DFT results

BaSr2Ag6 (P6/mmm), Zn substituting for Ag, 1 in 18 | r²SCAN | lattice constant a 8.274 Å | lattice constant c 4.188 Å | mean distance from the doped site to its 3 nearest neighbours 2.635 Å | change in volume per atom -0.472 %
Cs$_{2}$KNiF$_{6}$ (cesium potassium nickel fluoride) (Fm-3m, cubic), (110) facet, d$_{slab}$ = 12.5 Å | GGA-PBEsol (remark: doubtful) | ionization energy 4.95 eV
Co-Ni-Cu compound Co$_{4}$Ni$_{2}$Cu (P3m1, trigonal) | r²SCAN | density of states within about 0.4 eV of the Fermi level 0.827 states/eV per atom | spin polarisation near the Fermi level -67.35 % | largest spin moment on one atom 1.929 μB
La$_{2}$ZnPtO$_{6}$ (lanthanum zinc platinum oxide) (C2/m, monoclinic), Ga atom occupying a Zn lattice site, site fraction 1/4 | HSE (remark: doubtful) | calculated widest gap near the Fermi level 1.866 eV | net spin moment of the cell 1 μB | largest spin moment on one atom 0.289 μB
Zr$_{3}$AlN (zirconium aluminum nitride) (Cmcm, orthorhombic), Sc atom occupying a Zr lattice site (15-fold site), site fraction 1/18 | HSE | density of states within about 0.4 eV of the Fermi level 0.437 states/eV per atom
Ca$_{2}$MnGaO$_{5}$ (calcium manganese gallium oxide) (Cm, monoclinic), N atom occupying an O lattice site (next to 1 Ga), site fraction 1/20 | r2SCAN+rVV10 (remark: doubtful: it includes the strain energy of another functional's geometry) | substitution energy 3.85 eV
Ga$_{5}$AlNP$_{5}$ (Pm, monoclinic), neutral P vacancy defect (site 5 of 5), 24-atom supercell, referenced to the pure elements | SevenNet-l3i5 (machine-learned potential) | defect formation energy 2.50 eV
Mg-La-Pt-Pd compound Mg$_{3}$La$_{3}$Pt$_{2}$Pd (P-62m, hexagonal) | HSEsol | calculated band gap 0.00 eV
antifluorite K$_{2}$OsBr$_{6}$, S atom occupying a Br lattice site, 16.7% S doping | LAK | density of states within about 0.4 eV of the Fermi level 0.433 states/eV per atom
1T-VS$_{2}$, Te atom occupying a vanadium lattice site, 25% Te doping | r2SCAN+D3(BJ) | density of states within about 0.4 eV of the Fermi level 0.338 states/eV per atom | spin polarisation near the Fermi level 80.76 % | net spin moment of the cell 3.001 μB | largest spin moment on one atom 1.284 μB
Sc$_{5}$AsTe$_{5}$ (C2/m, monoclinic), (100) facet, d$_{slab}$ = 6.0 Å | r2SCAN+SOC | density of states within about 0.2 eV of the Fermi level 0.599 states/eV per atom
MgAu2AgAl2 (P-3m1), (10-10) surface, 15.5 Å film | r²SCAN | surface energy 1.23 J/m2
tetragonal perovskite PbTiO$_{3}$, Hf atom occupying a Pb lattice site, site fraction 1/8 | WC (remark: doubtful: it includes the strain energy of another functional's geometry) | substitution energy -2.80 eV
Ge$_{3}$AsP$_{2}$ (C2/m, monoclinic), 2D sheet, 2 ML | GLLB-SC | calculated smallest direct gap 1.866 eV
Sb4Te4SeS3 (P1) | HSE (remark: doubtful: this method may have relaxed the cell to another structure than the given one) | calculated band gap 1.31 eV
V$_{2}$AgO$_{6}$ (vanadium silver oxide) (P-1, triclinic), (110) facet, d$_{slab}$ = 9.9 Å | r²SCAN | ionization energy 7.01 eV
In-Au-Sn compound InAu$_{3}$Sn (Pmmn, orthorhombic) | PET-OMat-S (machine-learned potential) | lowest optical phonon at the zone centre (negative if imaginary) 29.19 cm⁻¹
Zr$_{3}$As$_{2}$ (zirconium arsenide) (Pnma, orthorhombic), (100) facet, d$_{slab}$ = 10.5 Å | HSE | calculated band gap 0.00 eV
W-Al compound W$_{3}$Al (Pm-3n, cubic), Cd atom occupying an Al lattice site, site fraction 1/8 | r²SCAN | substitution energy 2.60 eV
NiAs-type PtSn, Fe atom occupying a Pt lattice site, site fraction 1/16 | r2SCAN+rVV10 | density of states within about 0.4 eV of the Fermi level 0.347 states/eV per atom | spin polarisation near the Fermi level -3.64 % | largest spin moment on one atom 2.640 μB
Ag4TiSe4 (I-42m), V substituting for Ti, 1 in 4 | GW (G0W0 from r2SCAN) | calculated widest gap near the Fermi level 0.667 eV | calculated gap between filled and empty levels 0.667 eV
Ta-V-Ni compound TaV$_{2}$Ni (Ama2, orthorhombic) | HSE | calculated band gap 0.00 eV
CuAlSe$_{2}$ (copper aluminum selenide) (R3m, rhombohedral), (11-20) facet, d$_{slab}$ = 9.9 Å | r²SCAN | electron affinity 4.40 eV
α-Ta$_{2}$C | MS0 | density of states within about 0.4 eV of the Fermi level 0.259 states/eV per atom